amorphous form of InGaZnO4, Zn atom (neighbours O at 1.94, 1.95, 1.97 and 2.05 Å; nearest metal Ga at 3.07 Å; 2.74 Å from the defect) at interstitial H (charge 0; as H on metal; nearest metals Zn at 1.8 Å, Zn at 2.7 Å, Ga at 3.0 Å, Ga at 3.3 Å and Ga at 3.3 Å) by r²SCAN (remark: a learned potential made the glass; the isotropic part lacks core polarization; this form is never the stable one in HSE06) → isotropic HFCC of ⁶⁷Zn -5.5 MHz, smallest-magnitude principal component of the zinc-67 hyperfine interaction -5.0 MHz, ⁶⁷Zn hyperfine tensor eigenvalue of second-largest magnitude -5.6 MHz, ⁶⁷Zn hyperfine coupling Azz (largest-magnitude principal value) -5.7 MHz